Computed values

HSE06 on r2SCAN geometries predicts that an In atom (neighbours O at 2.05, 2.11, 2.17, 2.18 and 2.25 Å; nearest metal Zn at 3.09 Å; 4.02 Å from the defect) at interstitial H (charge 0; as H on metal; nearest metals In at 2.0 Å, Ga at 2.1 Å, Ga at 2.7 Å, Ga at 2.7 Å and In at 2.8 Å) in non-crystalline InGaZnO4 formed by cooling at 3 kelvin per picosecond (remark: a learned potential made the glass; the structure isn't a minimum in HSE06; this form is never the stable one in HSE06) has an atomic s spin population ρ_s in the PAW sphere of -0.001 electrons, a n_p↑ − n_p↓ within the atomic PAW sphere of 0.000 electrons and a net spin of d character in the atom's projector augmented-wave sphere of 0.000 electrons. DD-PBE0 on HSE06 geometries predicts that the O-vacancy pair (O_C–V_Si) in beta-SiC (3C polytype, charge +1, spin 3/2, about C3v symmetry, nucleus: Si with 4 C at 1.85 to 1.89 Å, 1.85 Å from the atom with the most spin, mean of 3 alike) (remark: a state with opposed spins is lower; not HSE06's ground state; the isotropic part lacks core polarization) has a ²⁹Si Fermi contact term of 10.3 MHz and an anisotropic ²⁹Si hyperfine constant b (A∥ = a + 2b) of 0.11 MHz. ωB97M-V//ωB97X-D3(BJ) gives the gas-phase dissociation GeMe3(NCO)⁺ → GeMe2(NCO) + CH3⁺ (remark: not checked against measurements) an energy of dissociation at 0 K of 3.67 eV. r2SCAN-D4//ωB97X-D3(BJ) gives the gas-phase dissociative electron attachment e⁻ + SiCl2I → SiCl2 + I⁻ (remark: not checked against measurements) a thermochemical onset at 0 K of -1.30 eV. DD-r2SCAN predicts that the C-vacancy pair (C_N–V_Al) in Al1 N1 (in its lowest form at each charge) (remark: not checked against measurements) has a ΔV_rel (q = -2, E_F = E_V) of 6.5 Å³, a relaxation volume for q = -2, E_F at the CBM of -7.6 Å³, a formation energy shift per percent of tensile biaxial (001) strain, q = -2, at E_F = E_V of -508 meV/% and a strain sensitivity of the charged-state formation energy at the VBM, q = -2, uniaxial tensile stress along [100], signed per unit tensile strain of -181 meV/%. a mean-field microkinetic model on r2SCAN+rVV10//rev-vdW-DF2 (worse than guessing on published processes) gives thermal ALD of Mo on Mo(321) using Mo(C6H6)2 and H2 (doses: 10 Pa for 2 s then 100 Pa for 10 s, with 5 s purges) (remark: this model missed its lab check; every site acts as a step edge in the model; the precursor already loosens a ligand as it lands; the model has no sink for the precursor's carbon, so any that stays limits growth; saturation is unsure, as dense layers rebuild the surface; no growth of Mo, with solid MoC favoured; that may be false, as this functional puts deposition too far uphill; not yet steady) a net growth per cycle (GPC) of Mo at 200 °C of 0.0078 atoms/nm². PBEsol ΔSCF on r2SCAN+rVV10 geometries predicts that a Ru atom (in C14H16Ru; bonded to 10 C, and to Ru of the surface) of reacted Ru(EtCp)2 (split into C14H16Ru (on Ru) and 2 × H (on Ru)) on pristine Ru(0001) (coverage 0.99 per nm²) (remark: not checked against measurements; other products may be lower; less sure for a transition metal in a compound) has a core-level Ru 3d5/2 binding-energy shift (relative to Ru bonded to 10 C in gaseous Ru(EtCp)2, after adding the adsorbate-free surface's work function) of 0.06 eV. PBE0-D3(BJ) gives gaseous Si(CF3)(NMe2)3 a R(Si-C), central atom-ligand of 1.959 angstrom, a R(Si-N), central atom-ligand of 1.702 angstrom, a q_IAO of the central Si of 1.38 e and a Q_Bader of the central Si of 3.09 e. HSE06 ΔSCF on r2SCAN geometries gives a Zn atom (neighbours O at 2.04, 2.04, 2.06, 2.25 and 2.30 Å; nearest metal In at 3.01 Å; 2.76 Å from the defect) at interstitial H (charge +1; as a hydroxyl; nearest metals Zn at 2.4 Å, In at 2.7 Å, In at 2.7 Å, Zn at 2.8 Å and In at 2.9 Å) in amorphous indium zinc oxide with an atomic In:Zn ratio of 2:1 (remark: not checked against measurements; a learned potential made the glass; includes a lasting rearrangement of the glass; without the cell's charged background, about 0.2 eV higher per unit of positive charge) a Zn 2p XPS binding energy shift vs. the mean over Zn atoms in the defect-free film of 0.31 eV. BEEF-vdW on rev-vdW-DF2 geometries predicts that an ordered monolayer of the thiol C8H18S (R-SH → RS* + ½ H2, R = octyl) on pristine Ir(111) (remark: not checked against measurements; a thicker slab probably binds a little more strongly; a small difference, which magnifies errors) has a ΔE_rxn per additional molecule for a coverage change from 3.93 to 4.49 nm⁻² (exothermic if negative) of -1.4 eV and a ΔE_rxn per additional molecule for a coverage change from 4.49 to 5.24 nm⁻² (exothermic if negative) of -1.7 eV. ωB97M-V//PBE0-D3(BJ) predicts that the gas-phase reaction MoOI4 → MoOI3 + I (remark: not checked against measurements; spin-contaminated) has a reaction enthalpy at 298 K of 55.7 kJ mol⁻¹. r2SCAN gives substitutional Pd on the Zn site in O1 Zn1 (net spin 2 μB at charge +2 and 3 μB at charge +1) (remark: a lower electronic state was found; one charge would lose its carrier to a band; such energies were too low in their lab check) a classical (Franck-Condon) emission energy for radiative electron capture at charge +2 of 0.37 eV and a vertical absorption energy for exciting a valence band electron to the defect at charge +2 of 0.89 eV. r2SCAN+rVV10 gives aluminum-substituted tetragonal HfO2 (P42/nmc) with a cation doping level of 12.5%, a compensating vacancy concentration of 3.12% of O sites and sequential dopant filling of adjacent cation layers parallel to (010) of the ferroelectric phase (stress-free, Hf28Al4O62 cell) an effective coordination number of Al of 4.2, an average length of bonds to Al of 1.802 angstrom, an effective coordination number of Hf of 6.7, an average length of bonds to Hf of 2.135 angstrom, an effective coordination number of O of 3.1 and an average length of bonds to O of 2.079 angstrom. r2SCAN gives interstitial O in amorphous In-Ga-Zn oxide (In:Ga:Zn = 2:1:1) (charge -2, as an oxide ion, with O bonded to Ga at 1.90 Å, Zn at 1.94 Å, Zn at 2.05 Å, Ga at 2.07 Å) (remark: a learned potential made the glass) a largest harmonic vibrational wavenumber with only the defect atoms free to move of 537 cm-1 and a Bader charge of that O of -1.29 e. HSE06-D3(BJ)//r2SCAN+rVV10 gives a full inhibitor layer of trimethoxy(phenyl)silane (bound by SiPh(OMe)3 + H* → SiC8H11O2* + CH4O) on amorphous Si3N4 with 4.3 NH2 and 4.3 NH per nm² (1.16 nm² cell, 1.7 molecules per nm²) (remark: r2SCAN+rVV10 missed its lab check on layers' densities and losses; one patch of a glass that a learned potential made; the slab has a lower form; this layer may not form) a mean energy of reaction per molecule of -0.65 eV and a reaction energy of putting back the most weakly held molecule of -0.55 eV. r2SCAN-D4//ωB97X-D3(BJ) gives the gas-phase EI fragmentation SiClBr2I + e⁻ → [SiBr2I]⁺ + Cl + 2e⁻ (remark: not checked against measurements) a thermochemical onset at 0 K of 11.84 eV. PBEsol gives C on O's site in a stack of orthorhombic Hf0.5Zr0.5O2 between W(001) electrodes with 6.0 more O per nm² (in the electrode's outer plane at interface 1, at a site bonded to 1 W + 2 Zr, 7.5×10¹³ per cm²) (remark: one site in one model; the defect moves or rebonds away from this site; only its sign was checked against measurements) a ΔΦ_B,n (> 0 when the effective work function increases) of -0.17 eV. HSE06 ΔSCF on r2SCAN geometries gives As on In's site in bixbyite In2O3 in Ia-3 (charge +2, on the In site with 6 O at 2.18 Å, atom: O with 1 As at 1.88 Å and 3 In at 2.25 to 2.35 Å, 1.9 Å from the defect) (remark: such values missed their lab check) a ΔBE(O 1s) vs. defect-free bulk of 1.28 eV. HSE06+rVV10 on r2SCAN+rVV10 geometries predicts that isolated cobalt atom on a free-standing hexagonal BN monolayer with a quadruple vacancy, formed by removing one N atom and the three atoms bonded to it (where it lands, in a periodic sheet of 68 atoms) has a highest occupied molecular orbital (HOMO) energy with respect to the vacuum on the atom's side of the sheet of -6.53 eV and a LUMO energy relative to the vacuum level on the atom's side of -4.68 eV. rev-vdW-DF2 predicts that the band of the O-H stretch of OH bonded to Si (the lower in wavenumber of 2 such; one mode per cell) at the reacting site after the step Hf-O-H* + HfCl4 → Hf-O-HfCl3* + HCl (earlier: HfCl4 binds at O-H and loses Cl as HCl, then H2O replaces the grafted group's Cl with OH, releasing HCl (three times)) on hydroxylated (101) face of α-cristobalite SiO2 with 4.9 OH nm⁻² present as single silanols (1.6 nm² cell) (remark: not checked against measurements; the product may have lower forms) has a per-cell infrared absorption intensity for light polarized normal to the surface of 8.9 km/mol. r2SCAN+rVV10//rev-vdW-DF2 gives the reaction cyclo[CH2CH2CH2CH2CH2]* → cyclo[CH2CH2CH2CH2CH]* + H* on Al-terminated γ-TiAl(110) (remark: not checked against measurements; the slab's lower magnetic state isn't used) a ΔE_rxn (species adsorbed separately) of 0.20 eV. RPBE//rev-vdW-DF2 predicts that the reaction AlCl3* → AlCl2* + Cl* on Al/Ni-terminated NiAl(110) precovered with 7.5 Cl per nm² (0.94 nm² cell) (remark: the layer rearranges into a higher form than its reference, and a lower one may exist; an adsorbed state may be short-lived; the barrier may be too high, as the path starts above the reactants' lowest state; the saddle has no imaginary mode on a rigid slab; the reactant is unbound in this method, so this means little) has an E_a from the adsorbed reactant of 1.08 eV. HSE06 gives an interstitial Y atom in Si (charge 0, spin 3/2, about Td symmetry, nucleus: Si with 4 Si at 2.35 Å, 9.73 Å from the atom with the most spin, mean of 12 alike) (remark: the ground state is unsure; probably depends on the cell's size; the isotropic part lacks core polarization) a smallest-magnitude principal value of the ²⁹Si hyperfine tensor of -3.70 MHz, a middle principal silicon-29 HFC value by magnitude of -3.81 MHz and a largest-magnitude principal value of the ²⁹Si hyperfine tensor of -3.91 MHz. r2SCAN ΔSCF on HSE06+D3(BJ) geometries gives an O atom (bonded to 1 H at 0.96 Å and 3 Hf at 2.17 to 2.61 Å; 1.4 Å into the amorphous HfO2 from the interface) in a stack of amorphous HfO2 on monolayer WS2 (remark: atoms' shifts narrowly missed their lab check; one small model of the interface) an oxygen 1s binding energy minus its average over the interior of the amorphous HfO2 layer of 1.22 eV.